DFT results

When near-interfacial H_i defect in an a-Al2O3/a-SiO2 stack (on the a-Al2O3 side, 3.0 Å from interface 1, bonds: 1 O at charge +1, 2 Al at charge -1) is calculated with HISS (remark: one site in one model; a metastable level in HSE06; includes a wider rearrangement of the stack; the H stays a proton, with its electrons on the stack's own atoms; the same calculation in HSE06 missed its lab check), the 0/-1 trap level above the valence band edge of amorphous Al2O3 is 3.54 eV.